Ag2MgSiS2Se2 in C2 was studied in DFT (r2SCAN), where its calculated electronic band gap equals 1.6 eV.
Within DFT (r2SCAN), TaCu in Pm-3m (remark: doubtful) is found to have a mean carrier speed at the Fermi energy of 3.337 10⁵ m/s.
Within DFT (r2SCAN), Au2In4Pb in I4mm is found to have a crystal density of 10.46 g/cc, an average nearest-neighbour interatomic distance of 3.041 Å, an a-axis length of 3.380 Å, a unit-cell edge length c of 29.46 Å and an average Pb-site bond length (13 nearest neighbors) of 3.401 Å.
Within r2SCAN+D3(BJ), Sn2AuSr in Cmcm (remark: doubtful: it includes the strain energy of another functional's geometry) is found to have a ΔHf of -0.6 eV per atom.
InPd2Hf in P4/mmm (+1.6% (001) biaxial strain) was studied in hybrid DFT (HSE06), where its average DOS within approximately ±0.2 eV of the Fermi level equals 0.374 states/eV per atom, its mean carrier speed at the Fermi energy equals 5.051 10⁵ m/s, its energy relative to the unstrained structure equals 5.903 meV atom⁻¹ and its average in-plane stress (σxx + σyy)/2 (tensile > 0) equals 3.144 GPa.
Within DFT (r2SCAN), Al8Pt4RhIr in P2/m is found to have an average volume per atom of 15 A^3/atom.
Within r2SCAN+D3(BJ), C18H8N4Te2 in C2/m (biaxially strained by +2% in the (001) plane, cell otherwise fixed) is found to have an average DOS within approximately ±0.4 eV of the Fermi level of 0.128 states/eV per atom, an energy relative to the unstrained structure of 0.912 meV atom⁻¹ and an average in-plane stress (σxx + σyy)/2 (tensile > 0) of 0.568 GPa.
Hg2Mg3Se5 in I-4m2 was studied in DFT (r2SCAN), where its directionally averaged hole effective mass (harmonic mean) equals 0.400 m_e.
InAl3P2As2 in R3m was studied in PBEsol0, where its average volume per atom equals 22 A^3/atom.
Within OFR2, CrLuB4 in Cmmm (keeping the ScCrB4 lattice) is found to have an average DOS within approximately ±0.4 eV of the Fermi level of 0.216 states/eV per atom.
ReMo3S8 in Imm2 was studied in r2SCAN+D3(BJ), where its average volume per atom equals 18 A^3/atom.
Sn2NbSe2S4 in C2/m (+0.75% (001) biaxial strain) was studied in r2SCAN+D3(BJ), where its a-axis length equals 13.72 Å, its b lattice parameter equals 3.624 Å, its unit-cell edge length c equals 8.824 Å, its crystal density equals 4.803 g/cc, its average nearest-neighbour interatomic distance equals 2.545 Å and its shortest S–neighbor distance in the first coordination shell equals 2.513 Å.
Within r2SCAN+SOC, RhLa3Se2 in I4/mmm is found to have a ΔHf of -1.7 eV per atom.
Sn2TeO5 in P-421c was studied in hybrid DFT (HSE06), where its crystal density equals 5.064 g/cc, its average nearest-neighbour interatomic distance equals 1.934 Å, its a-axis length equals 10.49 Å, its unit-cell edge length c equals 10.60 Å and its average Te-site bond length (4 nearest neighbors) equals 1.845 Å.
Within DFT (PBEsol), In2Al5As6Sb in R3m (+0.75% uniaxial strain along [1-100]) is found to have a calculated electronic band gap of 0.0 eV.
ZrAg2Ca2Se4S in Cm was studied in DFT (r2SCAN), where its average electron effective mass equals 0.48 m_e.
Within hybrid DFT (HSE06), Pd4Au in R-3m is found to have an average DOS within approximately ±0.2 eV of the Fermi level of 1.083 states/eV per atom and an energy difference ΔE with respect to the I4/mmm phase of 11.45 meV atom⁻¹.
Nb2ZrCaO8 in I-4m2 was studied in mBJ, where its calculated smallest valence-to-conduction band gap at the same k-point equals 4.088 eV.
NiRhLa2B2N2 in P-4m2 was studied in hybrid DFT (HSE06), where its wavenumber of the lowest-lying optical phonon at the Brillouin zone centre (negative if imaginary) equals 117.6 cm^-1.
Within r2SCAN+SOC, B19 TiPd in Pmma is found to have an average DOS within approximately ±0.2 eV of the Fermi level of 1.047 states/eV per atom and a mean carrier speed at the Fermi energy of 3.203 10⁵ m/s.
Within DFT (PBEsol), Zn3Cu2Ni3 in Immm is found to have a ΔHf of -0.2 eV per atom.
SrMg2Ag in Cmcm was studied in PET-OMat-S (machine-learned potential), where its Hill-averaged shear modulus GH equals 12.49 GPa, its Young's modulus (Voigt–Reuss–Hill average) equals 32.78 GPa, its Poisson's ratio (Hill) equals 0.313, its polycrystalline longitudinal sound velocity equals 3.524 km/s, its polycrystalline transverse sound velocity equals 1.840 km/s and its Debye characteristic temperature from elastic data equals 203.1 K.
Within DFT (r2SCAN), CaAg4P2 in R-3m is found to have an average DOS within approximately ±0.2 eV of the Fermi level of 0.076 states/eV per atom.
Within vdW-DF, Y2NP in P4/nmm (external pressure of 2 GPa) is found to have an average volume per atom of 20 A^3/atom.
Within PET-OMat-S (machine-learned potential), Cr4Ta5 in I4/mmm is found to have a ΔHf of 0.0 eV per atom.
BiCuSeTe in R-3m was studied in PET-OMat-S+D3(BJ) (machine-learned potential), where its ΔHf equals -0.1 eV per atom.
Within r2SCAN+D3(BJ), Al3GaSbPAs2 in Imm2 (ordered Imm2 structure with 100% unlike-atom pairs) is found to have a ΔHf of -0.5 eV per atom.
Y8ON in C2 was studied in DFT (PBEsol), where its average DOS within approximately ±0.2 eV of the Fermi level equals 1.208 states/eV per atom.
Within DFT (r2SCAN), IrTi3 in Immm is found to have an average DOS within approximately ±0.2 eV of the Fermi level of 0.984 states/eV per atom, a mean carrier speed at the Fermi energy of 2.908 10⁵ m/s, a Hill-averaged shear modulus GH of 83.56 GPa, a Young's modulus (Voigt–Reuss–Hill average) of 215.3 GPa, an energy difference ΔE with respect to the Pm-3n phase of -2.04 meV atom⁻¹ and a Poisson's ratio (Hill) of 0.288.
Within mTASK, Pd2Ir in I4/mmm (external pressure of 4 GPa) is found to have an average DOS within approximately ±0.2 eV of the Fermi level of 1.602 states/eV per atom and a mean carrier speed at the Fermi energy of 3.535 10⁵ m/s.
Within rSCAN, ZnPb4SSe4 in I4/m is found to have a calculated electronic band gap of 0.9 eV.
Within PBEsol+DMFT, Mn2VSi in P4/mmm (+1.5% (001) biaxial strain) is found to have a largest long-lived d-shell local moment in the paramagnetic state of 0.425 μB, a largest unscreened (instantaneous) d-shell local moment of 1.903 μB and a quasi-particle mass in units of the bare band mass of 1.511.